First-principles data

Formula  Space group  Theory  Mean atomic volume [Å3/atom]
Ti3VC2N2  C2/m, monoclinic  MACE-MPA-0 (machine-learned potential)  9.6
BaMg2N2  P2/m, monoclinic  PET-OMAD-S (machine-learned potential)  18.0